{"compound": "a-InGaZnO4 obtained at a quenching rate of 270 K ps⁻¹", "system": "In atom (bonded to 4 O and 1 H; to 5 O without the defect; 2.32 Å from the defect) at an O vacancy holding one H (charge +1; as H on metal; the missing O was bonded to 2 In and 1 Ga; nearest metals Ga at 1.9 Å, In at 2.3 Å, In at 2.6 Å, Zn at 2.8 Å and In at 3.1 Å)", "method": "LAK on r²SCAN geometries", "remark": "such values missed their lab check, which had only other elements; a learned potential made the glass", "C_Q(¹¹⁵In) [MHz]": 421}
{"compound": "amorphous InGaO_x (In/Ga = 2/1)", "system": "In atom (bonded to 6 O; 2.71 Å from the defect) at interstitial H (charge -1; as a hydroxyl; nearest metals Ga at 2.4 Å, In at 2.7 Å, In at 2.8 Å, In at 2.8 Å and In at 3.2 Å)", "method": "HSE06 on r²SCAN geometries", "remark": "such values missed their lab check, which had only other elements; a learned potential made the glass; it may ionize in a larger cell; metals trap two of the electrons, and in HSE06 such forms are almost never as stable as charge +1", "C_Q(¹¹⁵In) [MHz]": 208}
{"compound": "amorphous In-Ga-Zn oxide (In:Ga:Zn = 3:1:2)", "system": "In atom (bonded to 5 O; 2.79 Å from the defect) at interstitial H (charge -1; as H on metal; nearest metals In at 1.7 Å, Zn at 2.4 Å, Zn at 2.4 Å, Zn at 2.5 Å and In at 2.8 Å)", "method": "r²SCAN", "remark": "such values missed their lab check, which had only other elements; a learned potential made the glass; usually not the lowest form at this charge", "C_Q(¹¹⁵In) [MHz]": 215, "EFG tensor asymmetry": 0.70}
{"compound": "amorphous InGaZnO_x (In/Ga/Zn molar ratio 5/1/3)", "system": "In atom (bonded to 6 O at 2.10 to 2.52 Å), quenched sample no. 1, free of defects", "method": "LAK on r²SCAN geometries", "remark": "such values missed their lab check, which had only other elements; a learned potential made the glass", "C_Q(¹¹⁵In) [MHz]": 258}
{"compound": "amorphous In-Ga-Zn oxide (In:Ga:Zn = 3:2:1)", "system": "In atom (bonded to 6 O at 2.11 to 2.23 Å), defect-free, quenched sample 2", "method": "LAK on r²SCAN geometries", "remark": "such values missed their lab check, which had only other elements; a learned potential made the glass", "C_Q(¹¹⁵In) [MHz]": -119}
{"compound": "amorphous InGaZnO_x (In/Ga/Zn molar ratio 4/2/3)", "system": "In atom (bonded to 6 O at 2.12 to 2.25 Å), quenched sample no. 1, free of defects", "method": "r²SCAN", "remark": "such values missed their lab check, which had only other elements; a learned potential made the glass", "C_Q(¹¹⁵In) [MHz]": 160, "EFG tensor asymmetry": 0.58}
{"compound": "amorphous InGaZnO_x (In/Ga/Zn molar ratio 5/1/6)", "system": "In atom (bonded to 6 O; to 5 O without the defect; 2.59 Å from the defect) at an O vacancy (charge +2; the missing O was bonded to 2 In and 2 Zn; nearest metals Zn at 2.3 Å, In at 2.4 Å, Zn at 2.5 Å, In at 2.6 Å and Zn at 3.0 Å)", "method": "LAK on r²SCAN geometries", "remark": "such values missed their lab check, which had only other elements; a learned potential made the glass; the sign means little, as η is near 1", "C_Q(¹¹⁵In) [MHz]": 247}
{"compound": "amorphous InGaO_x (In/Ga = 3/1)", "system": "In atom (bonded to 6 O; 3.81 Å from the defect) at an O vacancy holding one H (charge +1; as H on metal; the missing O was bonded to 3 In and 1 Ga; nearest metals Ga at 1.7 Å, In at 2.2 Å, In at 2.5 Å, Ga at 3.3 Å and In at 3.4 Å)", "method": "LAK on r²SCAN geometries", "remark": "such values missed their lab check, which had only other elements; a learned potential made the glass", "C_Q(¹¹⁵In) [MHz]": -160}